## B1 lithium fluoride
revPBE results
TO phonon wavenumber at the Brillouin zone centre: 234 1/cm
experiment: zone-centre TO phonon 306 cm⁻¹ (295 K, main mode of two-oscillator fit, infrared reflectivity oscillator fit)